Calculated properties

compound; space group; theory; surface energy γ [J/m^2]
(110)-oriented YPd4As2 surface; P42/mnm, No. 136; DFT (r2SCAN); 1.23
(0001)-oriented La3Cu2 surface; R-3, No. 148; DFT (r2SCAN); 0.79
(101)-oriented YHf3N4 surface; C2/m, No. 12; DFT (r2SCAN); 1.54
(110)-oriented Pb7SnTe8 surface; Fm-3m, No. 225; r2SCAN+rVV10; 0.42